With r2SCAN ΔSCF on r2SCAN+rVV10 geometries, we obtain for a surface Ti atom (bonded to 3 O, and to 2 F of the adsorbate; 1.0 Å above the adsorbate-free surface's top heavy atom) beside reacted XeF2 (split into Xe (with no bond to the surface) and 2 × F (on Ti)) on TiN(111) slab capped by a complete O plane in place of the next N plane, with one O–H bond per three capping O atoms (θ = 1.08 nm⁻²) (remark: its lab check passed, but had no case like this; an idealized termination; other products may be lower) a Ti 2p3/2 core-level shift with respect to the substrate line of 1.76 eV, a Ti 2p3/2 core-level shift excluding final-state screening, relative to the same line of the substrate of 1.76 eV and a screening component of the substrate-referenced titanium 2p3/2 binding-energy shift of 0.00 eV. With RPBE ΔSCF on r2SCAN+rVV10 geometries, we obtain for a surface Ti atom (bonded to 8 Si, and to I and Hf of the adsorbate; level with the adsorbate-free surface's top heavy atom; one of 2 alike) beside intact adsorbed HfI4 on clean C54 TiSi2(001) surface (θ = 0.64 nm⁻²) (remark: its lab check passed, but had no case like this; the thin slab distorts; the surface is metastable, as it has a lower form) a Ti 2p3/2 core-level shift with respect to the substrate line of 0.50 eV.